Calculations on the band of the Si-O stretch of OH bonded to Hf and Si (one mode per cell) at the reacting site after the step O-HfI3* + H2O → O-HfI2(OH)* + HI (earlier: HfI4 binds at O-H and loses I as HI) on (101) surface of α-cristobalite SiO2 with 4.9 Q³ silanols/nm² (simulation cell of 1.6 nm²) with rev-vdW-DF2 (remark: the product may have lower forms) yield an average interatomic distance in the bonds that stretch of 1.693 angstrom.